Simulation summary

| compound | symmetry | case | method | remark | result |
|---|---|---|---|---|---|
| pseudomorphic Ta on Rh(110) | - | 3 monolayers | r2SCAN+rVV10 | the slab's magnetism may be an artefact | work function 4.16 eV; minimum first-layer–substrate Rh distance 2.68 Å; average Bader charge of the first-layer atoms 0.79 e; abs(ms) per atom in the topmost layer, Hirshfeld partitioning 0.42 Bohr magnetons; top-layer d-band centroid relative to the Fermi energy 0.96 eV |
| amorphous InGaZnO4 with a low mass density of 5.53 g cm⁻³ | - | Ga atom (neighbours O at 1.84, 1.86, 1.88 and 1.88 Å; nearest metal In at 3.06 Å; 2.42 Å from the defect) at an O vacancy holding two H (charge +1; as two H on metals; the missing O was bonded to 2 In, 1 Ga and 1 Zn; nearest metals Ga at 1.7 Å, Zn at 2.0 Å, In at 2.6 Å, In at 2.9 Å and Ga at 3.1 Å) | r2SCAN meta-GGA | a learned potential made the glass; the structure isn't a minimum in HSE06; this form is never the stable one in HSE06 | s contribution to the local spin moment in the PAW sphere -0.003 electrons; atomic p spin population (PAW sphere) -0.004 electrons; d component of the site-projected spin magnetisation (PAW sphere) 0.000 electrons |
| 4H-SiC | P63mc | B on Si's site next to interstitial O, in its lowest form at each charge | r2SCAN meta-GGA | not checked against measurements | V_rel (q = 0) 5.7 Å^3; formation energy sensitivity to equibiaxial tensile strain in the (001) plane for the defect with charge 0, ∂E_form/∂ε -140 meV/%; dE_f/dε for uniaxial stress ∥ [100] (ε > 0 in tension, q = 0, min. over orientations) -124 meV/%; rate of change of the formation energy with uniaxial-stress tensile strain along [100], q = 0, highest value over orientations 80 meV/% |
| diamond (C) | - | Au(i) defect | HSE06 hybrid DFT | a lower state may be missing; a further charge may be stable; the guest may have taken a host atom's site; this method missed its lab check | maximum stable charge state 2 e; lowest stable charge state q -1 e |
| Mo:ZrO2, tetragonal P42/nmc, 12.5% cation-site substitution with 6.25% cation-site vacancies as charge compensation | - | unstressed, disorder represented by a single Zr26Mo4O64 quasirandom cell | r2SCAN+rVV10 | the tetragonal cell is distorted, and is tetragonal only on average | Bader charge of Mo (average) 2.83 e; Bader charge of Zr (average) 2.70 e; Bader charge of O (average) -1.27 e |
| wurtzite ZnO | P63mc | interstitial Cu, charge +1, no free-carrier scattering, 1e20 defects/cm³ | PBEsol (partly with r2SCAN force constants) + T-matrix and Boltzmann transport | the same calculation in r2SCAN missed its lab check on dopants that give free carriers; the defect's scattering is probably a little low | average defect scattering rate of 1.5 THz phonons from the force-constant difference alone 41 ns⁻¹; average defect scattering rate of 2 THz phonons from the force-constant difference alone 31 ns⁻¹; average defect scattering rate of 3 THz phonons from the force-constant difference alone 70 ns⁻¹; average defect scattering rate of 4 THz phonons from the force-constant difference alone 71 ns⁻¹ |
| gas-phase reaction Rh(MeCp)(CO)2 + NH3 → Rh(NH2)(CO)2 + MeCpH | - | - | ωB97M-V//PBE0-D3(BJ) | not checked against measurements | enthalpy of reaction at 298 K 187.8 kJ mol⁻¹; reaction Gibbs free energy at 298 K and 1 bar 176 kJ mol⁻¹; reaction Gibbs free energy at 500 K and 1 bar 167 kJ mol⁻¹; reaction Gibbs free energy at 700 K and 1 bar 158 kJ mol⁻¹ |
| a-HfO2 (6.7 OH/nm²) | - | reaction [C4H10O3P]H* + Hf(OtBu)4 → [C4H10O3P]Hf(OtBu)3* + tBuOH (Hf(OtBu)4 = tetrakis(tert-butoxo)hafnium) at a full inhibitor layer of butylphosphonic acid (bound by BuPO3H2 + OH* → PC4H10O3* + H2O; 3.3 per nm²), 1.19 nm² periodic slab, gas held at 10 Pa | transition-state theory on r2SCAN+rVV10 | not checked against measurements; crowded by its periodic images; one patch of a glass that a learned potential made; with estimated vibrations | kB T² d ln k/dT for the reaction from the adsorbed state at 250 °C 1.32 eV; log10 of the pre-exponential factor for the reaction from the adsorbed state in s⁻¹ at 250 °C 10.3; common logarithm of the forward reaction rate coefficient (per second, from the adsorbed state) at 250 °C -2.4 |
| Ru self-diffusion along the (11-21)[1-100] symmetric tilt grain boundary in hcp Ru | - | - | DFT (PBEsol) | the same calculation in r2SCAN missed its lab check | E_f(V_Ru) 2.12 eV; self-interstitial formation energy E_f^SIA of Ru 6.65 eV |
| clean Cu(111) | - | C atom (bonded to 3 H and C; 2.9 Å above the adsorbate-free surface's top heavy atom) of intact adsorbed AlEt3, surface concentration Γ = 1.14 nm⁻² | RPBE ΔSCF on r2SCAN+rVV10 geometries | not checked against measurements | core-level C 1s binding-energy shift (relative to C bonded to 3 H and C in gaseous AlEt3, after adding the adsorbate-free surface's work function) -1.39 eV |
| alpha-quartz SiO2 | P3221 | N on O's site next to Sn on Si's site, charge 0, spin 1/2, about C1 symmetry, nucleus: Sn with 3 O at 1.91 to 1.92 Å and 1 N at 1.99 Å, part of the defect, 1.99 Å from the atom with the most spin | PBEsol on HSE06 geometries | - | integrated spin magnetization in the atom's Voronoi volume 0.000 electrons |
| *CH3CCHCCH3 → *CH3CCHCCH2 + *H on the Al/Rh-terminated RhAl(110) facet | - | - | RPBE//rev-vdW-DF2 | - | forward barrier Ea,fwd, referenced to the adsorbed reactant 0.79 eV |
| the aqueous oxidation of the Si-H bond of Si(SiH3)3-H (a cluster model of silicon) by HOCl | - | 3 further explicit waters, etchant at 1 mol/L, one-step oxidation | ωB97M-V/SMD//B3LYP-D4 | this method missed its lab check; B3LYP-D4 and ωB97M-V disagree, so the saddle may be misplaced | Δ‡G at 25 °C (greatest increase from the reactants or any preceding local minimum) 146.9 kJ mol⁻¹; log10(k_Eyring/s⁻¹) per bond at 25 °C with 1 mol/L etchant -12.9; log10 k_Eyring (second order, per bond, k in L mol⁻¹ s⁻¹, dilute limit, 25 °C) -12.9 |
| cobalt–zinc neutral-atom pair in isolation | - | in the lowest electronic state located | scalar-relativistic r2SCAN | - | relative energy E_rel of the second-lowest vs. the lowest electronic configuration found at 1.3 Å 0.32 eV; relative energy E_rel of the second-lowest vs. the lowest electronic configuration found at 1.4 Å 0.06 eV; relative energy E_rel of the second-lowest vs. the lowest electronic configuration found at 1.5 Å 0.59 eV; relative energy E_rel of the second-lowest vs. the lowest electronic configuration found at 1.6 Å 0.48 eV; relative energy E_rel of the second-lowest vs. the lowest electronic configuration found at 1.8 Å 0.32 eV; relative energy E_rel of the second-lowest vs. the lowest electronic configuration found at 2 Å 0.22 eV |
| Pt | Fm-3m | free-standing 1.81 nm thick (111) film, 8 atomic layers | DFT (PBEsol) | - | N(EF) 2.22 states/(eV atom) |
| the aqueous cleavage of the Si-N bond of SiH(NH2)2-NHSiH3 (a cluster model of hydrogen-rich nitride or polysilazane) by HF2⁻ | - | 3 further explicit waters, etchant at 1 mol/L, an alternative to the lowest path found, associative path | ωB97M-V/SMD//B3LYP-D4 | this method missed its lab check; ωB97M-V's Si-N barriers are far below those from measured etch rates | Δ‡G at 25 °C (greatest increase from the reactants or any preceding local minimum) 90.3 kJ mol⁻¹ |
| gaseous WCl5(OMe2) | - | name: pentachloro(dimethyl ether)tungsten | ωB97M-V//ωB97X-D3(BJ) | - | W 5d contribution to the orbital from which the electron is removed in vertical ionisation 62 %; Cl 3p contribution to the orbital from which the electron is removed in vertical ionisation 34 %; RMS radius of the vertically ionized orbital 1.8 Å |
| gaseous Ga(NEt2) | - | name: (diethylamido)gallium | r2SCAN-D4//ωB97X-D3(BJ) | not checked against measurements | adiabatic ionization energy 7.14 eV |
| pseudomorphically strained Cu thin film on face-centered cubic Co(100) | - | 2 ML coverage | r2SCAN+rVV10 | - | work function 4.63 eV; minimum first-layer–substrate Co distance 2.55 Å; average Bader charge of the first-layer atoms -0.03 e; abs(ms) per atom in the topmost layer, Hirshfeld partitioning 0.00 Bohr magnetons; top-layer d-band centroid relative to the Fermi energy -2.55 eV |
| N at the coincidence interface of Ru(0001) with Ta-terminated WC-type TaN(0001) | - | one solute atom per 1.01 nm², matched at 16:13 surface cells, rotated by 13.9°, TaN strained by 2.2% and 2.2% | DFT (PBEsol) | the same calculation in r2SCAN missed its lab check; an idealized interface, with no sites tried inside the TaN; the conductor would break within itself first | Δ(2γ_int) per solute atom in the Rice-Wang model, solute on the Ru fracture surface (negative = embrittling) -0.03 eV |
| gaseous WOF2 | - | name: difluorooxotungsten | ωB97M-V//ωB97X-D3(BJ) | - | ΔE for cation relaxation from the neutral equilibrium structure -0.13 eV; ΔE for anion relaxation from the neutral equilibrium structure -0.31 eV |
| oxygen vacancy (V_O) in amorphous indium zinc oxide with In:Zn = 1:3 | - | 153-atom supercell, sample 5 | r2SCAN + transition-state theory | a learned potential made the glass; not checked against measurements | activation energy of diffusion for the defect in the +2 charge state, 100–400 °C 1.07 eV; log₁₀(D₀ / cm² s⁻¹) for charge state +2, 100–400 °C -0.7 |
| RuO4 adsorbed on bare Si(100), with buckled dimers (p(2×2)) | - | coverage 0.85 per nm², reacted: 4 of its O on 1 Si, inserted into a surface bond, and in the surface 1 Si-Si bond opened | RPBE-D3//r2SCAN+rVV10 | the same calculation in r2SCAN+rVV10 missed its lab check | reaction energy for chemisorption from the gas, with reaction at the surface (negative = exothermic) -6.39 eV |
| bare MgO(100) | - | C atom (bonded to H and 2 C) of intact adsorbed acetylacetone (enol), coverage 0.71 per nm² | r2SCAN+rVV10 | at best metastable, as a reacted form is lower | r(C-H) 1.08 Å; shortest C–C bond 1.37 Å; longest C-C bond distance 1.42 Å; vertical offset Δz from the highest non-H atom of the pre-adsorption surface 3.5 Å |